First-principles data

r2SCAN predicts that Ti3PtSi4 (Pm) (+0.75% uniaxial strain parallel to [001]) has an average volume per atom of 14.8 Å3/atom. PBEsol gives Cu2HgGeSTe3 (Cm) an average volume per atom of 25.7 Å3/atom. MACE-MPA-0 (machine-learned potential) gives Hf5Ga2Ge3 (R-3m) an average volume per atom of 20.4 Å3/atom. r2SCAN predicts that InB2Sb3 (Imm2) has an average volume per atom of 22.8 Å3/atom.